| crystal | symmetry | case | functional | remark | result |
|---|---|---|---|---|---|
| ordered Cd0.5Zn0.5O | Cmmm, orthorhombic | - | DFT (PBE) | doubtful: it includes the strain energy of another functional's geometry | E_form -1.2 eV atom⁻¹ |
| BaCaMg2Zn2 | Amm2, orthorhombic | - | DFT (PBE) | - | a 9.709 Å; lattice parameter b 6.240 Å; c-axis lattice parameter 10.54 Å; crystal density 3.711 g/cm3; mean nearest-neighbour (NN) spacing 3.080 Å; mean interatomic distance between magnesium and its 12 nearest neighbouring atoms 3.314 Å |
| ZnGeN2 (zinc germanium dinitride) | R3m, rhombohedral | (11-20) slab, thickness t = 6.4 Å | SevenNet-0 (machine-learned potential) | - | specific surface energy 1.1 J/m² |
| Cu (copper) | Fm-3m, cubic | (111) slab, thickness t = 12.4 Å | DFT (PBEsol) | - | density of states N(E) averaged over approximately E_F ± 0.2 eV 0.313 states/eV per atom |
| 3C-carborundum(110) surface | - | 9.3 Å thick hydrogen-passivated film | DFT (LDA) | - | IP 5.2 eV |
| BaSrHfTiO6 | F-43m, cubic | - | PBEsol+U | doubtful: it includes the strain energy of another functional's geometry | enthalpy of mixing ΔH_mix from the Fm-3m end members BaSrTi2O6 and BaSrHf2O6 0.203 meV atom⁻¹ |
| ordered PdSi0.5Ge0.5(010) surface | Pmc2_1, orthorhombic | thickness t = 18.5 Å | DFT (PBEsol) | - | work function 4.4 eV |
| CoCu | P-6m2, hexagonal | - | DFT (PBEsol) | - | density of states N(E) averaged over approximately E_F ± 0.2 eV 1.052 states/eV per atom; ⟨v_F⟩ 3.089 10⁵ m/s; spin polarization around the Fermi energy -67.16 %; largest local spin magnetic moment μ_spin 1.598 μB |